When the reaction C-H* + RuO4 → C-(RuO4·H)* at a full inhibitor layer of 1,3-dimethylimidazol-2-ylidene (bound by IMe + H* → C5H9N2*; 0.7 per nm²) on methylated amorphous SiO$_{2}$ as a model for SiOCH, with 2.8 Si–CH$_{3}$ nm⁻² and 1.4 OH nm⁻² (supercell area of 1.45 nm²) is calculated with HSE06-D3(BJ)//r²SCAN+rVV10 (remark: not checked against measurements; one patch of a glass that a learned potential made; the slab may have a lower form), the reaction energy (from the separated reactants to the adsorbed products) is -1.73 eV.
We ran r²SCAN+rVV10//rev-vdW-DF2 on the reaction HCHO* → HCO* + H* on Al-terminated θ-CuAl2(001) (remark: not checked against measurements) and found that its reaction energy (each species adsorbed separately) is 0.86 eV.
When the reaction O-H* + PH2(tBu) → O-PH2* + isobutane (PH2(tBu) = (tert-butyl)phosphine) on a-Al$_{2}$O$_{3}$ (7.2 OH/nm²) (supercell area of 1.11 nm²) is calculated with optB88-vdW//r²SCAN+rVV10 (remark: not checked against measurements; one patch of a glass that a learned potential made; other bonds change too; the slab has a lower form), the reaction energy (from the separated reactants to the adsorbed products) is -1.12 eV, the reaction energy (from the separated reactants to the separated products) is -0.60 eV and the desorption energy of the gaseous product is 0.52 eV.
We ran r²SCAN+rVV10//rev-vdW-DF2 on the reaction Ni(Cp)* → Ni(cyclo[CCHCHCHCH])* + H* on Ni-terminated δ-Ni2Si(100) (axes b < a < c) (remark: this method puts whole depositions too far uphill) and found that its reaction energy (each species adsorbed separately) is 0.54 eV.
We ran rev-vdW-DF2 on the reaction Mo(C6H6)* → Mo* + C6H6* on Mo(111) (remark: this method puts whole depositions too far uphill) and found that its reaction energy (each species adsorbed separately) is 0.44 eV.
When the elementary step CH$_{3}$C(C)O* + * → CH$_{3}$CO* + C* on Co(0001) is calculated with r²SCAN+rVV10//rev-vdW-DF2 (remark: not checked against measurements), the reaction energy (each species adsorbed separately) is 0.58 eV.
We ran optB88-vdW//r²SCAN+rVV10 on the reaction Ru(tmm)(CO)3 → Ru(tmm)(CO)2* + CO (Ru(tmm)(CO)3 = tricarbonyl(trimethylenemethane)ruthenium) at a full inhibitor layer of acetic acid (bound by AcOH + OH* → C2H3O2* + H2O; 4.1 per nm²) on amorphous MoO$_{3}$ with 4.1 × 10¹⁴ OH/cm² (model of Mo native oxide) (supercell area of 1.46 nm²) (remark: not checked against measurements; a structure isn't fully relaxed; one patch of a glass that a learned potential made; the reference layer relaxed to a lower form) and found that its reaction energy (from the separated reactants to the adsorbed products) is 0.30 eV and its reaction energy (from the separated reactants to the separated products) is 0.52 eV.
We ran r²SCAN+rVV10//rev-vdW-DF2 on the reaction CCCC* → 2 C2* on Rh(211) (remark: not checked against measurements; the slab's lower magnetic state isn't used) and found that its reaction energy (each species adsorbed separately) is -0.86 eV.
We ran HSE06-D3(BJ)//r²SCAN+rVV10 on the etch step (*N)2TiF2 + HF(g) → (*N)TiF3 + *NH (HF breaking the Ti-N back bond; once the site has reacted with 1 HF; Ti in place of the reacting Si atom; the site also has a dative bond to *NH2) on β-Si$_{3}$N$_{4}$(0001) slab capped with 6.0 NH$_{2}$/nm² and 6.0 NH/nm² (in-plane cell area of 1.50 nm²) (remark: not checked against measurements; other bonds change too) and found that its reaction energy (from the separated reactants to the product, at the best site found) is -1.46 eV.
We ran HSE06-D3(BJ)//r²SCAN+rVV10 on the reaction SiH2CH3* + H* → SiH2* + CH4(g) (elimination from an adsorbed fragment; the group's CH3 leaves with the other site's H) at two bonded surface atoms (Si-SiH2CH3 and Si-H) on Si(110) (rest of the surface covered with H) (simulation cell of area 1.25 nm²) (remark: not checked against measurements; other bonds change too; the path's product lies well above the lowest) and found that its reaction energy (to the separated products) is 2.36 eV and its desorption energy of the gaseous product is 0.14 eV.
When the bond scission of adsorbed SiH$_{3}$N(CH$_{3}$)$_{2}$ that gives N(CH$_{3}$)$_{2}$* and SiH$_{3}$* on the Si-terminated (10$\bar{1}$2) surface of NbSi$_{2}$ is calculated with rev-vdW-DF2 (remark: not checked against measurements), the reaction energy (each species adsorbed separately) is -0.28 eV.
We ran r²SCAN+rVV10 on the etch step Cl2(g) → 2 Cl (each on 1 Ge) (Cl2 breaking its Cl-Cl bond) on bare Ge(100), with buckled dimers (p(2×2)) (1.28 nm² cell) (remark: not checked against measurements) and found that its reaction energy (from the separated reactants to the product) is -4.35 eV.
When the reaction Al(CH3)3* + TaCl5* → Al(CH3)3Cl* + TaCl4* on Al-terminated Al3Ta(110) is calculated with r²SCAN+rVV10//rev-vdW-DF2 (remark: this method puts whole depositions too far uphill; the program warned about an electronic state), the reaction energy (each species adsorbed separately) is -0.31 eV.
We ran optB88-vdW//rev-vdW-DF2 on the TaN(10$\bar{1}$1) surface reaction CH$_{3}$C(CH$_{3}$)CH$_{3}$* → CH$_{3}$C(CH$_{2}$)CH$_{3}$* + H* (ε phase, N-terminated slab) (remark: not checked against measurements) and found that its reaction energy (each species adsorbed separately) is -1.13 eV.
When BH$_{2}$N(C(CH$_{3}$)(NCH$_{3}$))(CH$_{3}$)* → BHN(C(CH$_{3}$)(NCH$_{3}$))(CH$_{3}$)* + H* on the Ru(0001) surface is calculated with rev-vdW-DF2 (remark: not checked against measurements), the reaction energy (each species adsorbed separately) is -0.13 eV.
We ran ωB97M-V//r²SCAN+rVV10 on the etch step *Hf + *OH + HF(g) → *Hf-F + H2O(g) (HF turning OH into H2O) on a-HfO$_{2}$ with 6.7 OH/nm² (cell area 1.19 nm²) (remark: not checked against measurements; one patch of a glass that a learned potential made; other bonds change too) and found that its reaction energy (from the separated reactants to the separated products) is -0.55 eV and its reaction energy (from the separated reactants to the adsorbed products, before desorption) is -1.49 eV.